First-principles data

We ran DD-PBE0 on HSE06 geometries on iridium substituting for aluminum (Ir_Al) in α-Al2O3 (R-3c, No. 167) (charge +3, spin 3/2, about C3 symmetry, nucleus: Al with 6 O at 1.78 to 2.15 Å, 2.79 Å from the atom with the most spin) and found that its ²⁷Al quadrupolar coupling constant is 13.0 MHz and its spin density integrated over the atom's Voronoi cell is 0.000 electrons.